Mo2Ir3Rh3 [No. 187], Pt_Ir, 1 out of 9; HISS; near-Fermi-level density of states (DOS, window half-width ≈ 0.4 eV) 0.566 states/eV per atom
SrMg8Zn4 [No. 12]; optB88-vdW (remark: doubtful); near-Fermi-level density of states (DOS, window half-width ≈ 0.4 eV) 0.390 states/eV per atom
ScTi2Ru3 [No. 123]; r²SCAN; near-Fermi-level density of states (DOS, window half-width ≈ 0.4 eV) 0.393 states/eV per atom
TiNb4WC4 [No. 2]; r2SCAN+SOC; near-Fermi-level density of states (DOS, window half-width ≈ 0.4 eV) 0.387 states/eV per atom
fluorite-type AuAl2, Mg_Al, doped with 12.5% magnesium; optB88-vdW (remark: doubtful); near-Fermi-level density of states (DOS, window half-width ≈ 0.4 eV) 0.372 states/eV per atom
SrRuZnP [No. 129]; r²SCAN; near-Fermi-level density of states (DOS, window half-width ≈ 0.4 eV) 0.407 states/eV per atom
L10 AuCu; LDA; near-Fermi-level density of states (DOS, window half-width ≈ 0.4 eV) 0.284 states/eV per atom
Sc3ZrGa12 [No. 123], Cd_Sc (site 2 of 2), 1 out of 6; HSE (remark: doubtful); near-Fermi-level density of states (DOS, window half-width ≈ 0.4 eV) 0.310 states/eV per atom
Ag6TeO8 [No. 148], neutral H_i, 30-site supercell; SOGGA; near-Fermi-level density of states (DOS, window half-width ≈ 0.4 eV) 0.348 states/eV per atom
YFe4Ni8 [C2/m], neutral Ni vacancy (10-fold site), 26-atom cell; r²SCAN; near-Fermi-level density of states (DOS, window half-width ≈ 0.4 eV) 0.751 states/eV per atom; spin polarization ratio near the Fermi energy -55.36 %; cell spin magnetic moment 32.55 μ_B; highest spin moment of any atom 2.978 μ_B
HfW2MoSi7As [No. 65], two widely spaced dopants; r²SCAN; near-Fermi-level density of states (DOS, window half-width ≈ 0.4 eV) 0.255 states/eV per atom
CaNbPd6 [No. 123], neutral Va_Pd (next to 4 Nb and 8 Pd), 32-site supercell; r²SCAN (remark: doubtful); near-Fermi-level density of states (DOS, window half-width ≈ 0.4 eV) 0.314 states/eV per atom
Hf3CrAl2C2 [No. 156], neutral N_i, 32-site supercell; optB88-vdW; near-Fermi-level density of states (DOS, window half-width ≈ 0.4 eV) 0.438 states/eV per atom; spin polarization ratio near the Fermi energy 13.22 %; cell spin magnetic moment 4.809 μ_B; highest spin moment of any atom 1.506 μ_B
TaRuCoAl [No. 216], Fe_Co, 1 out of 8; GGA-PBEsol; near-Fermi-level density of states (DOS, window half-width ≈ 0.4 eV) 0.552 states/eV per atom; spin polarization ratio near the Fermi energy 40.45 %; cell spin magnetic moment 6.548 μ_B; highest spin moment of any atom 0.964 μ_B
CaMnIrGe2 [No. 119], Ni_Ir, doped with 20% nickel; HSE; near-Fermi-level density of states (DOS, window half-width ≈ 0.4 eV) 0.320 states/eV per atom; spin polarization ratio near the Fermi energy 11.84 %; cell spin magnetic moment 18.01 μ_B; highest spin moment of any atom 4.029 μ_B
YTi2Pd9 [No. 123], Pt_Pd (site 4 of 4), 1 out of 18; GGA-PBEsol; near-Fermi-level density of states (DOS, window half-width ≈ 0.4 eV) 0.354 states/eV per atom
NbW2SnS8 [No. 156]; HSE12s+SOC; near-Fermi-level density of states (DOS, window half-width ≈ 0.4 eV) 0.197 states/eV per atom
1T-TiSe2 [P-3m1], Au substituting for Ti, 1 in 9; HSE12s; near-Fermi-level density of states (DOS, window half-width ≈ 0.4 eV) 0.209 states/eV per atom
MnFe6Ga [No. 187]; OFR2 (remark: doubtful); near-Fermi-level density of states (DOS, window half-width ≈ 0.4 eV) 0.928 states/eV per atom; spin polarization ratio near the Fermi energy 5.08 %; highest spin moment of any atom 3.079 μ_B
HfO [No. 189]; LDA; near-Fermi-level density of states (DOS, window half-width ≈ 0.4 eV) 0.062 states/eV per atom
Co5Ni2Al7 [P-1], neutral Al-on-Co antisite (site 1 of 3), 28-atom cell; HSEsol; near-Fermi-level density of states (DOS, window half-width ≈ 0.4 eV) 0.212 states/eV per atom; spin polarization ratio near the Fermi energy 9.07 %; cell spin magnetic moment 8.704 μ_B; highest spin moment of any atom 1.248 μ_B
MnGa [No. 166], Ti_Mn (site 1 of 3), 1 out of 13; r²SCAN (remark: doubtful); near-Fermi-level density of states (DOS, window half-width ≈ 0.4 eV) 0.581 states/eV per atom; spin polarization ratio near the Fermi energy -44.30 %; cell spin magnetic moment 36.6 μ_B; highest spin moment of any atom 3.371 μ_B
L12 TaIr3 [Pm-3m]; WC; near-Fermi-level density of states (DOS, window half-width ≈ 0.4 eV) 0.415 states/eV per atom
Mo2Ru4CuAl [No. 166]; HSE; near-Fermi-level density of states (DOS, window half-width ≈ 0.4 eV) 0.156 states/eV per atom
ordered Hf0.5Zr0.25Ti0.25Te2 [No. 12]; LDA; near-Fermi-level density of states (DOS, window half-width ≈ 0.4 eV) 0.393 states/eV per atom
Ti3AlP [No. 63]; BEEF-vdW; near-Fermi-level density of states (DOS, window half-width ≈ 0.4 eV) 0.869 states/eV per atom
TiTa2NbC3 [No. 160]; TPSS; near-Fermi-level density of states (DOS, window half-width ≈ 0.4 eV) 0.477 states/eV per atom
ScTiN [No. 62], neutral Sc_Ti, 24-site supercell; TM; near-Fermi-level density of states (DOS, window half-width ≈ 0.4 eV) 0.759 states/eV per atom
PdNi3N [C2/m], neutral N vacancy, 30-atom cell; r²SCAN; near-Fermi-level density of states (DOS, window half-width ≈ 0.4 eV) 1.230 states/eV per atom
SrW4O12 [No. 229], neutral H_i, 34-site supercell; optB88-vdW (remark: doubtful: the cell's symmetry or starting geometry may have kept it from a lower structure); near-Fermi-level density of states (DOS, window half-width ≈ 0.4 eV) 0.209 states/eV per atom
Ag4Zn5 [No. 139], Au_Zn (next to 4 Ag and 8 Zn), 1 out of 15; GGA-PBEsol (remark: doubtful); near-Fermi-level density of states (DOS, window half-width ≈ 0.4 eV) 0.257 states/eV per atom
Ag2CuSnSe4 [No. 82], Fe_Cu, 1 out of 4; LDA; near-Fermi-level density of states (DOS, window half-width ≈ 0.4 eV) 0.480 states/eV per atom; spin polarization ratio near the Fermi energy 1.42 %; cell spin magnetic moment 3.919 μ_B; highest spin moment of any atom 3.320 μ_B